Task: estimate the HSE06 on r2SCAN geometries result for an O atom (bonded to 1 Ga and 2 Zn; to 1 Ga and 3 Zn without the defect; 3.54 Å from the defect) at an O vacancy (charge +2; the missing O was bonded to 1 Ga and 3 Zn; nearest metals Ga at 2.3 Å, Zn at 2.6 Å, Zn at 3.1 Å, Zn at 3.5 Å and Ga at 3.6 Å) in InGaZnO₄ in a low-density amorphous state at 5.53 g/cm³ (remark: such values missed their lab check; a learned potential made the glass).
Answer: ¹⁷O quadrupole coupling constant (C_Q) -3.51 MHz